First-principles data

Task: estimate the HSE06@PBE result for wurtzite zinc(II) selenide(10-10) (10.3 Å slab).
Answer: ionization potential 6.32 eV
When ZnSe (phase not stated) is measured, the ionisation energy is 6.82 eV (photothreshold).

Task: estimate the PET-MAD-S 1.6 (machine-learned potential) result for GaIn2PSb2 (space group I-4m2).
Answer: V/N 29.7 Å³ per atom